DFT results

formula  functional  remark  result
CH3N(C)CH2CNC* on Co(0001)  rev-vdW-DF2  -  d(C_ads–Co_surf), shortest 1.80 Å; length of the longest C-N bond within the adsorbed species 1.46 Å; C-C bond length of the adsorbed species 1.52 Å
CoCp2 adsorbed on Al/Co-terminated CoAl(110)  rev-vdW-DF2  the program warned about an electronic state  d(C_ads–Co_surf), shortest 2.06 Å; d(H_ads–Co_surf), shortest 1.67 Å; length of the longest Co-C bond within the adsorbed species 2.15 Å; length of the longest C-H bond within the adsorbed species 1.19 Å; longest C-C bond length in the adsorbate 1.47 Å